1. BN (F-43m), vacancy of B next to interstitial H, charge -2, C3v symmetry: RPBE at r2SCAN's lattice H–N bond length at the defect 1.061 Å, H···N distance from the defect H atom to the nearest acceptor it points toward 1.933 Å
2. oxygen vacancy near the a-SiO2/a-InGaZnO4 interface, 0.8 Å into the amorphous InGaZnO4 from interface 1, total charge +2, reaction: among the atoms of H in the O vacancy + H on a nearby anion, a step that breaks Zn-O, Zn-O, O-H and Si-H and forms Ga-O, Zn-O, Zn-O, O-H and Si-H: HSE06 (remark: one path at one site in one model; a more direct path may be much lower; may include a change elsewhere in the stack; only one step of a longer route, starting from an intermediate; the reactants have a lower arrangement; not checked against measurements) Ea,fwd 1.06 eV
3. gas-phase ion-pair formation e⁻ + MgPhCl → MgCl⁻ + Ph⁺ + e⁻: CCSD(T)//ωB97X-D3(BJ) (remark: not checked against measurements) 0 K thermochemical threshold energy 9.82 eV
4. AlN, Ca-Zn pair (Ca_Al–Zn_Al), charge 0, spin 1, about C1 symmetry, nucleus: Zn with 4 N at 1.98 to 2.04 Å, part of the defect, 3.96 Å from the atom with the most spin: HSE06 quadrupole coupling constant of ⁶⁷Zn 22.1 MHz, asymmetry parameter η 0.28, Voronoi spin population of the atom 0.022 electrons, s-orbital spin population in the atom's PAW sphere -0.007 electrons, PAW-sphere p spin population of the atom 0.003 electrons, d-orbital spin population in the atom's PAW sphere 0.029 electrons
5. GaN(0001)–Al2O3 interface structure, O atom (bonded to 3 Al at 1.75 to 1.82 Å; 2.6 Å from the defect's centre; 3.3 Å into the amorphous Al2O3 from the interface at the N face (000-1) of GaN) at interstitial H (charge -1; 3.2 Å into the amorphous Al2O3 from the interface at the N face (000-1) of GaN) in a stack: r2SCAN ΔSCF on HSE06 geometries (remark: atoms' shifts narrowly missed their lab check; one small model of the interface; the glass has partly ordered; includes a wider rearrangement of the stack) defect-induced shift in the O 1s binding energy of the same atom -0.63 eV
6. aqueous [In(C10H13N2O8)(H2O)] complex, capped trigonal prismatic, singlet, ligand bound by 2 amine N and 4 carboxyl O, protonated at carboxyl O; ligand, in any protonation state: ethylenediaminetetraacetate: ωB97M-V/SMD//B3LYP-D4 with 12 explicit outer waters total outer-water charge (IAO) 0.05 e
7. formation of Sn(N(CH3)2)(CH3)3 and SiH3CH3 from Sn(CH3)4 and SiH3N(CH3)2 by gas-phase ligand exchange: r2SCAN-D4//ωB97X-D3(BJ) (remark: not checked against measurements) singlet TS enthalpy relative to isolated reactants (T = 298 K) 155.4 kJ mol⁻¹
8. β-Si3N4(0001) surface terminated with 6.0 NH2 and 6.0 NH per nm², band of the N-H stretch of hydrogen-bonded NH bonded to two Si (the higher in wavenumber of 2 such; one mode per cell) at the reacting site before the step N-H* + N-Hf(NH2)3* → (N)2Hf(NH2)2* + NH3 (earlier: HfCl4 binds at N-H and loses Cl as HCl, then NH3 replaces the grafted group's Cl with NH2, releasing HCl (three times)), 1.5 nm² surface cell: rev-vdW-DF2 average bond length for the stretching mode 1.034 Å
9. amorphous Ru50Ti50 with one Ti atom replaced by Au, mean value over the sites sampled: r²SCAN (remark: not checked against measurements; a learned potential made the glass; only 1 site gave a value) substitution energy relative to bulk Au and bulk Ti 0.97 eV
10. baddeleyite-type HfO2, W-Zr pair (W_Hf–Zr_Hf), charge 0, spin 1, about C1 symmetry, nucleus: Hf with 7 O at 2.04 to 2.24 Å, 3.4 Å from the atom with the most spin: PBEsol on HSE06 geometries Voronoi spin population of the atom 0.008 electrons
11. reaction Al(CH3)3* → Al(CH3)2* + CH3* on Al/Co-terminated CoAl(110) precovered with 3.3 CH2CHCH2 per nm², supercell area of 0.91 nm²: harmonic transition-state theory on rev-vdW-DF2 (remark: this method missed its lab check on clean surfaces' barriers; only an estimate, as no saddle converged; DFT didn't follow the whole path) log10(kf/s⁻¹) at 200 °C 6.6, log10(kf/s⁻¹) at 300 °C 7.5, log10(kf/s⁻¹) at 400 °C 8.2, log₁₀(k_−1/s⁻¹), reverse step, per site with θ = 1 for each reacting adsorbate, T = 300 °C -2.3, log10 of the probability of reaction per impinging gas molecule at 300 °C, provided the layer does not block it -4.9
12. NH3_ads + Br_ads → NH2_ads + HBr_ads on the ScSi(010) surface (axes c < a < b) terminated by both Sc and Si: harmonic transition-state theory on r2SCAN+rVV10//rev-vdW-DF2 (remark: the same calculation in rev-vdW-DF2 missed its lab check on barriers; a lower minimum lies just before the saddle) log10 of the forward rate constant in s⁻¹ at 200 °C, per site at unit coverages -14.9, log10 of the forward rate constant in s⁻¹ at 300 °C, per site at unit coverages -10.1, log10 of the forward rate constant in s⁻¹ at 400 °C, per site at unit coverages -6.8
13. Al2O3 on InGa3Zn2O8 (both amorphous), O vacancy with added 2 H (charge +4; 0.4 Å into the amorphous Al2O3 from the interface; nearest its centre are H at 2.1 Å, Ga at 2.3 Å and O at 2.4 Å) in a stack: PBEsol on HSE06 geometries (remark: atoms' shifts narrowly missed their lab check; one small model of the interface; includes a wider rearrangement of the stack; an unsure alignment; the passivant doesn't stay bonded at the defect) initial-state O 1s XPS shift produced by the defect at a single atomic site 4.8 Å from its center -0.02 eV, initial-state Ga 2p XPS shift produced by the defect at a single atomic site 5.0 Å from its center 0.43 eV
14. amorphous indium gallium zinc oxide with an atomic ratio of In:Ga:Zn = 4:1:1, Zn atom (bonded to 5 O; 2.97 Å from the defect) at interstitial H (charge -1; as H on metal; nearest metals In at 1.8 Å, In at 2.1 Å, Zn at 3.0 Å, In at 3.1 Å and In at 3.4 Å): LAK on r2SCAN geometries (remark: such values missed their lab check; a learned potential made the glass; usually not the lowest form at this charge) ⁶⁷Zn quadrupole coupling constant (C_Q) 21.1 MHz
15. C (Fd-3m), Co on C's site, charge -1, spin 1, about C3v symmetry, nucleus: C with 3 C at 1.51 to 1.52 Å and 1 Co at 1.76 Å, 1.76 Å from the atom with the most spin: r2SCAN on HSE06 geometries Voronoi spin population of the atom -0.036 electrons
16. otherwise clean InP(110) surface, reaction AsH2C(CH3)3(g) + CH3* → AsHC(CH3)3* + CH4(g) (exchange with a surface group; the molecule's H atom bonds to the surface group's C atom, and the rest of the molecule stays on the surface) at a surface In atom, neighbouring P capped by H, 1.47 nm² simulation cell: RPBE//r2SCAN+rVV10 (remark: not checked against measurements) binding energy before reaction (negative if bound) -0.10 eV, net reaction energy including product desorption, from separated reactants to separated products -0.74 eV, reaction energy to the adsorbed product state, referenced to the separated reactants, before desorption -0.55 eV, energy required to desorb the gaseous product -0.19 eV
17. Li-Ti co-doped wurtzite GaN with 8.33% Li and 16.7% Ti on the cation sites, zero external stress, random alloy modelled by one Ga36Ti8Li4N48 SQS: PBEsol (remark: not checked against measurements) a-axis lattice parameter 3.209 Å, c-axis lattice parameter 5.156 Å
18. InN(000-1):H, reaction GaCl(g) + H* → GaHCl* (insertion in a surface bond) at a surface N atom, θ_H = 0.75 ML, cell area 1.30 nm²: r2SCAN+rVV10 (remark: not checked against measurements) activation energy from the adsorbed state 1.88 eV, ETS − E(separated reactants) 0.07 eV, activation energy of the reverse reaction 1.02 eV
19. ZrSiO4 (#141), Ta incorporated on the Zr sublattice: r²SCAN Bader charge on Ta for defect charge state q = +1 3.13 e, Bader charge on Ta for defect charge state q = 0 2.71 e
20. single Ti adatom at a close-packed step on vicinal Ir(100): transition-state theory on PBEsol with r2SCAN+rVV10's prefactor (remark: the same calculation in r2SCAN+rVV10 missed its lab check on barriers) rate constant k(25 °C) per path for hops along the step's lower edge 0.26 s⁻¹, rate constant k(100 °C) per path for hops along the step's lower edge 120 s⁻¹, rate constant k(250 °C) per path for hops along the step's lower edge 140000 s⁻¹, rate constant k(400 °C) per path for hops along the step's lower edge 7e+06 s⁻¹
21. P42/nmc tetragonal HfO2, Be on 3.12% of cation sites, compensating O vacancies on 1.56% of O sites, in-plane lattice fixed to the polar phase's (111) plane at -2% biaxial strain, most stable orientation of this phase, one Hf31BeO63 special quasirandom structure: r2SCAN+rVV10 (remark: this method missed its lab check; the tetragonal cell is distorted, and is tetragonal only on average) energy difference from the polar Pca2_1 film, E − E_film(Pca2_1) -1.0 meV per formula unit
22. one Mn atom on free-standing monolayer h-BN with a single B vacancy, at 4% biaxial tension: rev-vdW-DF2 on r2SCAN+rVV10 geometries (remark: the same calculation in r2SCAN+rVV10 missed its lab check) E_sheet + E_free atom − E_sheet+atom at the most stable site 8.62 eV, transition-state energy for penetration relative to the free atom -8.38 eV, energy relative to an adatom on the pristine sheet at its deepest site -8.46 eV, transition-state energy of through-layer migration, adatom on the pristine layer as reference -8.22 eV
23. nitrogen vacancy near the interface of (0001)-oriented GaN with Al2SiO5, 0.8 Å deep in GaN from interface 2, the N-polar (000-1) face of GaN in contact with Al2SiO5, coordinated by 3 Ga and 1 Si: TASK (remark: one site in one model; one charge is only metastable; the same calculation in HSE06 missed its lab check) Et − Ev (-1/-2), GaN 3.87 eV
24. alpha-quartz SiO2 (#154), As-Zr pair (As_Si–Zr_Si), net magnetization 0 μB (q = +1), 1 μB (q = 0): HISS (remark: one charge is never the lowest (negative U); such values missed their lab check) structural relaxation energy of the q = +1 state from the atomic positions of the q = 0 state 3.37 eV, structural relaxation energy of the q = 0 state from the atomic positions of the q = +1 state 2.95 eV
25. amorphous indium gallium zinc oxide with an atomic ratio of In:Ga:Zn = 1:4:1, O atom (of a hydroxyl; neighbours Zn at 1.99 Å (which has 4 O), Ga at 2.04 Å (5 O), Zn at 2.17 Å (4 O); H at 0.983 Å; 0.98 Å from the defect) at an O vacancy holding two H (charge +2; as one H on metal and a hydroxyl; the missing O was bonded to 1 In, 1 Ga and 1 Zn; nearest metals Ga at 2.1 Å, Zn at 2.2 Å, In at 2.7 Å, Ga at 2.8 Å and Zn at 3.1 Å): r²SCAN (remark: such values missed their lab check; a learned potential made the glass) electric quadrupole coupling constant C_Q of the O-17 nucleus -5.01 MHz, electric field gradient asymmetry parameter 0.73
26. amorphous Ga-Zn mixed oxide with a molar Ga-to-Zn ratio of 5:1, Ga atom (bonded to 4 O; 3.78 Å from the defect) at interstitial H (charge -1; as H on metal; nearest metals Ga at 1.6 Å, Ga at 2.3 Å, Ga at 2.8 Å, Ga at 2.9 Å and Zn at 3.0 Å): r²SCAN (remark: not checked against measurements; a learned potential made the glass; usually not the lowest form at this charge; without the cell's charged background, about 0.2 eV higher per unit of positive charge; with the core hole its sign may differ) initial-state Ga 1s core-level shift (CLS) from the mean Ga binding energy in the defect-free film 0.04 eV, Ga 1s binding energy shift without final-state effects, relative to the same atom in the absence of the defect -0.31 eV
27. Mo(110), with half a layer of O in threefold hollows (2×1), band of the antisymmetric Mo-N stretch of NH bonded to two Mo and N (mixed with the skeletal bend at NH bonded to two Mo and N; one mode per cell) at the reacting site after the step N2H4 → NHNH2* + H* (N2H4 dissociates at a bond to H), 1.1 nm² cell: rev-vdW-DF2 (remark: such values missed their lab check in r2SCAN+rVV10; the product may have lower forms) harmonic wavenumber 430 cm⁻¹
28. slab model of the orthorhombic Pca21 ZrO2 (001) surface (free-standing, 2 cation layers), c-axis polarization, 2 H2O added to each side of the slab, in-plane cell area 27 Å²: r2SCAN+rVV10 (remark: not checked against measurements; it may have no barrier to the lower form; only metastable) mean distance from OH to its 2 neighboring cations at the surface with positive polarization charge 2.22 Å, average net Bader charge of 2-fold cation-coordinated OH at the positive polar surface -0.70 e
29. reaction Ru(EtCp)(dmpd)* → Ru(CH3C(CH2)CHC(CH2)CH2)(EtCp)* + H* on Ru(10-15) precovered with 1.2 (EtCp) per nm², 1.69 nm² cell, dmpd: 2,4-dimethylpentadienyl: harmonic transition-state theory on r2SCAN+rVV10//rev-vdW-DF2 (remark: the same calculation in rev-vdW-DF2 missed its lab check on clean surfaces' barriers; may be too fast, as any rise to the separated fragments isn't counted) log10(kf/s⁻¹) at 200 °C 7.3, log10(kf/s⁻¹) at 300 °C 8.2, log10(kf/s⁻¹) at 400 °C 8.9, log10 of the probability of reaction per impinging gas molecule at 300 °C, provided the layer does not block it 0.0
30. SiO2 with an underlying Si3N4 layer, Si atom (bonded to 4 N at 1.66 to 1.85 Å; 2.8 Å from the defect's centre; 4.5 Å into the amorphous Si3N4 from the other interface) at a Si dangling bond (backed by three N) with Sb in place of the Si (charge +1; spin moment 1 μB; 6.7 Å into the amorphous Si3N4 from the interface) in a stack: PBEsol ΔSCF on HSE06 geometries (remark: atoms' shifts narrowly missed their lab check; one small model of the interface; the mean of any spin-split line; the frozen core made Si's shifts 12% too large in test molecules) defect-induced shift in the Si 2p binding energy of the same atom 0.22 eV
31. amorphous In-Zn oxide (In:Zn = 2:1), O atom (neighbours Zn at 1.97 Å (which has 4 O), Zn at 1.97 Å (4 O), In at 2.17 Å (6 O), In at 2.30 Å (6 O)), defect-free, quenched sample 2, 1 eV broadening, energy scale calibrated to ZnO's measured peak: r2SCAN with a full core hole (remark: such values missed their lab check; a learned potential made the glass) O K-edge XANES onset energy at σ = 0.25 Mb 531.92 eV, O K-edge XAS centroid (528–548 eV) 538.44 eV, energy position of peak 1 of 3 in the O K-edge X-ray absorption near-edge structure 534.0 eV, absorption peak position E_peak at the O K edge (peak 2 of 3) 538.2 eV, O K-edge XAS peak energy E_peak (3rd of 3) 545.1 eV
32. hydroxylated α-Al2O3(0001) surface with 5.1 terminal and 5.1 bridging OH groups per nm², C atom (bonded to 3 H and C; 2.4 Å above the adsorbate-free surface's top heavy atom) of intact adsorbed acetylacetone (enol), adsorbed at an areal density of 0.73/nm²: HSE06 ΔSCF on r2SCAN+rVV10 geometries (remark: a bond of the surface opens) C 1s core ionization energy (relative to the vacuum level of the surface with no adsorbate, calibrated using one experimental peak) 292.00 eV